Calculated properties

At the PBEsol level, rhombohedral IrRbSe2 (R-3m, rhombohedral) shows a hole mass (harmonic mean over directions) of 0.732 m_e, a shear modulus (Hill average) of 34.81 GPa, a Young's modulus (Hill average) of 88.09 GPa, an elastic constant C11 of 146.5 GPa and an elastic constant C12 of 43.46 GPa.
At the BEEF-vdW level, monoclinic WMoLa2N6 (Pm, monoclinic) (remark: doubtful: this method may have relaxed the cell to another structure than the given one) shows a hole mass (harmonic mean over directions) of 0.936 m_e.
According to TASK, CaBePH (P3m1) has a hole mass (harmonic mean over directions) of 0.495 m_e.
According to r²SCAN+rVV10, Cd3Zn4Te7 (R3m) has a hole mass (harmonic mean over directions) of 0.276 m_e.
At the PBEsol level, monoclinic Mg4SSeTe2 (Cm, monoclinic) (remark: doubtful) shows a hole mass (harmonic mean over directions) of 0.429 m_e.
At the LDA level, Pb3S2Se (P-3m1) (remark: doubtful: the gap is so narrow that the bands may be inverted) shows a hole mass (harmonic mean over directions) of 0.090 m_e.
According to v2-sregTM, rhombohedral InTlCl3 (R3, rhombohedral) has a hole mass (harmonic mean over directions) of 1.234 m_e.
At the r2SCAN level, orthorhombic SnTiGe2O8 (Imm2, orthorhombic) shows a hole mass (harmonic mean over directions) of 1.505 m_e.
At the optB88-vdW level, Cs3Bi3Te2SSe3 (Cm) (remark: doubtful) shows a hole mass (harmonic mean over directions) of 0.879 m_e.
According to HSE06, trigonal PtLaAsO6 (P312, trigonal) (remark: doubtful) has a hole mass (harmonic mean over directions) of 2.841 m_e.
According to PBEsol, monoclinic Cs2BrClF4 (P2/m, monoclinic) has a hole mass (harmonic mean over directions) of 3.379 m_e, a shear modulus (Hill average) of 3.43 GPa, a Young's modulus (Hill average) of 9.36 GPa, a highest zone-centre vibration of the computed cell of 468.0 cm⁻¹, an energy of mixing from CsClF2 and CsBrF2 in the Pnnm structure of 0.602 meV/atom and a Poisson's ratio (Hill average) of 0.367.
According to mTASK, orthorhombic Al5P2As2Sb (Imm2, orthorhombic) has a hole mass (harmonic mean over directions) of 0.340 m_e.
At the PBEsol level, tetragonal AgMgCsTe2 (I-4m2, tetragonal) shows a hole mass (harmonic mean over directions) of 0.420 m_e, a shear modulus (Hill average) of 12.58 GPa, a Young's modulus (Hill average) of 31.94 GPa, an elastic constant C11 of 51.98 GPa and an elastic constant C12 of 9.75 GPa.
At the LDA level, tetragonal WBaS4 (I41/a, tetragonal) shows a hole mass (harmonic mean over directions) of 1.147 m_e.
At the r2SCAN level, CsRbKP (F-43m) shows a hole mass (harmonic mean over directions) of 0.980 m_e.
According to r2SCAN, tetragonal V2InLuO8 (I-4, tetragonal) (remark: doubtful) has a hole mass (harmonic mean over directions) of 2.490 m_e.